Calculated properties

Within HSE06, monoclinic Ta₂GeO₆ in Cc is found to have a cell length a of 16.91 Å, a b-axis lattice constant of 4.856 Å and a unit-cell edge length c of 5.555 Å.
orthorhombic Ca₂ZrO₄ in Pbam was studied in MACE-MPA-0 (machine-learned potential) (remark: without LO-TO splitting), where its highest phonon wavenumber at q = 0 (without LO–TO splitting) equals 618 cm⁻¹.